Formula  Case  Theory  Remark  Result
Ti in fcc Rh at the Σ = 11 symmetric tilt boundary, GB plane (113), rotation axis [1-10]  0.84 nm² per solute atom  DFT-PBEsol  only its sign in r2SCAN was checked against measurements  solute-induced change in the work of separation per solute atom in the Rice-Wang model, lowest-energy site on either fracture surface (negative = embrittling) -0.06 eV
cleavage of chlorine from surface-bound Si2Cl6, with SiCl2SiCl3 and Cl both staying adsorbed, on NiSi2(111) terminated by silicon  -  RPBE//rev-vdW-DF2  -  energy of the activated complex relative to the reactant in the gas phase 1.47 eV